Simulation summary

* K3NaH4 (space group Pm-3m): CHGNet 0.3.0 (machine-learned potential) (remark: doubtful: the cell and its end members may not have kept one structure) mixing enthalpy with respect to Fm-3m KH and Fm-3m NaH 22.39 meV per atom